Simulation summary

Formula & Space group & Theory & Remark & Largest atomic moment [μB] & Magnetisation [T] & Lead of parallel spins over the best other order [meV per magnetic atom] \\
\hline
CrO36Y17Zr6 & P1 & r2SCAN & the magnetic order is undecided & 3.14 & 0.04 & 0.0 \\